Calculated properties

| compound | symmetry | method | magnetic moment [μB per atom] |
|---|---|---|---|
| tetragonal cesium manganese fluoride Cs₄Mn₃F₁₀ | #139 | r2SCAN+U | 0.00 |
| rhombohedral lithium cadmium cobalt fluoride Li₂CdCoF₆ | #146 | r2SCAN+U | 0.30 |
| Hf2TiIn | I4/mmm | r2SCAN | 0.00 |
| 4Hc-TaSe2 | P63mc | r2SCAN+rVV10 | 0.26 |
| tetragonal Ta-Mn-Pt compound Ta₄MnPt₅ | #123 | r2SCAN | 0.00 |
| cubic rubidium cadmium neptunium oxide Rb₄CdNp₃O₁₂ | #229 | r2SCAN+U | 0.00 |
| monoclinic rubidium rhodium neptunium sulfide Rb₂RhNp₂S₆ | #12 | r2SCAN+rVV10 | 0.64 |
| triclinic manganese chromium niobium oxide Mn₃Cr₃Nb₂O₁₆ | #1 | r2SCAN+U | 0.71 |
| trigonal molybdenum manganese gallium carbide MoMn₃Ga₂C₂ | #156 | r2SCAN | 0.00 |
| monoclinic MnAsO₄·H₂O | #15 | r2SCAN+U | 0.00 |
| tetragonal Ta-V-Sn compound Ta₅VSn₂ | #115 | r2SCAN | 0.00 |
| orthorhombic calcium indium nitride Ca₇InN₄ | #55 | r2SCAN | 0.00 |